DFT results

At the SevenNet-l3i5+D3(BJ) (machine-learned potential) level, 3R-gallium selenide (+2% uniaxial strain along [1-100]) shows a lowest optical phonon at the zone centre (negative if imaginary) of 45.67 cm⁻¹.
According to HSE12s, trigonal Y₂ZrN₃ (P-3m1) (at 8 GPa) has a lowest optical phonon at the zone centre (negative if imaginary) of 147.0 cm⁻¹.